Simulation summary

1. InIr₂Sr₂ [No. 71]: r2SCAN energy of formation -0.4 eV/atom
2. GaVI4 [P2/m]: r2SCAN+U+rVV10 mean Bader charge (Ga) 0.74 e, mean Bader charge (V) 1.24 e, mean Bader charge (I) -0.49 e
3. AuMgRbS₂ [No. 67]: r2SCAN+rVV10 electron mass (along c) 0.37 m_e, electron mass (along b) 0.47 m_e, electron mass (along a) 0.48 m_e
4. YNiSO₇H₃ [No. 62]: HSE06 calculated band gap 5.7 eV
5. LiAlH4 [I41/a]: r2SCAN+rVV10 hole mass (in the ab plane) 2.0 m_e, hole mass (along c) 8.6 m_e
6. ReCdSr₂O₆ [No. 12]: r2SCAN distance to the next valence band of its spin 2.42 eV
7. CuCaSr₂Ba [No. 123]: r2SCAN wavelength (dip in reflectance) 430 nm, reflectance (dip in reflectance) 43 %
8. ZnHoCsSe₃ [No. 63]: r2SCAN+rVV10 mean Bader basin volume (Cs) 37.2 Å³, mean Bader basin volume (Ho) 15.7 Å³, mean Bader basin volume (Zn) 14.1 Å³, mean Bader basin volume (Se) 36.2 Å³
9. MgThGe₂ [No. 139]: r2SCAN quadrupole coupling size (Mg) 1.03 MHz, highest NQR line (Mg) 0.308 MHz
10. Ag2MgNiF6 [Fm-3m]: r2SCAN+U Curie Weiss temperature -5.0 K
11. GaFe₂MnN [No. 12]: r2SCAN mean Bader basin volume (Mn) 10.7 Å³, mean Bader basin volume (Fe) 11.1 Å³, mean Bader basin volume (Ga) 15.9 Å³, mean Bader basin volume (N) 8.8 Å³
12. Yb₂BaO₄ [No. 62]: r2SCAN net moment 0.3 μB/atom